According to LAK on r2SCAN geometries, an O atom (bonded to 3 In; 3.01 Å from the defect) at an O vacancy (charge 0; the missing O was bonded to 2 In and 1 Ga; nearest metals In at 1.5 Å, Ga at 1.9 Å, Zn at 3.0 Å, In at 3.1 Å and Ga at 3.4 Å) in InGaZnO4 in a low-density amorphous state at 4.75 g/cm³ (remark: such values missed their lab check; a learned potential made the glass; includes a lasting rearrangement of the glass) has a quadrupole coupling C_Q of ¹⁷O of 3.94 MHz.
At the LAK on r2SCAN geometries level, an O atom (bonded to 1 In, 1 Ga and 1 Zn; 2.49 Å from the defect) at an O vacancy holding one H (charge -1; as H on metal; the missing O was bonded to 2 In and 1 Ga; nearest metals Ga at 1.5 Å, In at 1.7 Å, In at 2.3 Å, Ga at 3.8 Å and In at 3.9 Å) in amorphous In-Ga-Zn oxide (In:Ga:Zn = 2:1:1) (remark: such values missed their lab check; a learned potential made the glass; metals trap two of the electrons, and in HSE06 such forms are almost never as stable as charge +1) shows a quadrupole coupling C_Q of ¹⁷O of 5.62 MHz.
At the LAK on r2SCAN geometries level, an O atom (bonded to 3 In; 2.98 Å from the defect) at an O vacancy (charge +2; the missing O was bonded to 1 In and 2 Ga; nearest metals Ga at 2.1 Å, In at 2.4 Å, Ga at 2.6 Å, In at 3.3 Å and In at 3.3 Å) in amorphous oxide of In and Ga in the atomic ratio 2:1 (remark: such values missed their lab check; a learned potential made the glass; the sign means little, as η is near 1) shows a quadrupole coupling C_Q of ¹⁷O of 4.15 MHz.
At the LAK on r2SCAN geometries level, an O atom (bonded to 3 In and 1 Ga; 3.94 Å from the defect) at interstitial H (charge -1; as a hydroxyl; nearest metals Ga at 2.4 Å, Zn at 2.6 Å, Zn at 2.8 Å, In at 2.9 Å and Ga at 3.0 Å) in amorphous indium gallium zinc oxide with an atomic ratio of In:Ga:Zn = 4:2:3 (remark: such values missed their lab check; a learned potential made the glass; metals trap two of the electrons, and in HSE06 such forms are almost never as stable as charge +1) shows a quadrupole coupling C_Q of ¹⁷O of 1.77 MHz.
At the r2SCAN level, an O atom (bonded to 1 In, 1 Ga and 1 Zn; 2.78 Å from the defect) at an O vacancy holding one H (charge +1; as H on metal; the missing O was bonded to 2 Ga and 1 Zn; nearest metals Ga at 1.7 Å, Zn at 1.9 Å, Ga at 2.1 Å, Ga at 2.9 Å and In at 3.5 Å) in amorphous In-Ga-Zn oxide (In:Ga:Zn = 1:3:2) (remark: such values missed their lab check; a learned potential made the glass) shows a quadrupole coupling C_Q of ¹⁷O of 4.61 MHz and a field-gradient asymmetry η of 0.48.
According to HSE06 on r2SCAN geometries, an O atom (neighbours Zn at 1.93 Å (which has 4 O), Zn at 1.98 Å (4 O), Zn at 2.00 Å (4 O), In at 2.11 Å (5 O); 2.29 Å from the defect) at an O vacancy (charge +2; the missing O was bonded to 1 Ga and 3 Zn; nearest metals Ga at 1.8 Å, Zn at 2.0 Å, Zn at 2.2 Å, Zn at 2.7 Å and In at 3.6 Å) in amorphous indium gallium zinc oxide with an atomic ratio of In:Ga:Zn = 2:1:2 (remark: such values missed their lab check; a learned potential made the glass) has a quadrupole coupling C_Q of ¹⁷O of -2.35 MHz and a field-gradient asymmetry η of 0.56.
According to r2SCAN with semicore states, an O atom (bonded to 2 In and 1 Ga at 1.85 to 2.16 Å) in amorphous indium gallium zinc oxide with an atomic ratio of In:Ga:Zn = 2:2:1 (defect-free quenched configuration #2) (remark: such values missed their lab check; a learned potential made the glass) has a quadrupole coupling C_Q of ¹⁷O of 4.48 MHz.
According to LAK on r2SCAN geometries, an O atom (bonded to 4 In; 2.89 Å from the defect) at an O vacancy holding two H (charge 0; as two H on metals; the missing O was bonded to 4 In; nearest metals In at 2.1 Å, In at 2.2 Å, In at 2.3 Å, In at 2.3 Å and In at 3.4 Å) in amorphous In-Ga-Zn oxide (In:Ga:Zn = 10:1:1) (remark: such values missed their lab check; a learned potential made the glass) has a quadrupole coupling C_Q of ¹⁷O of 1.27 MHz.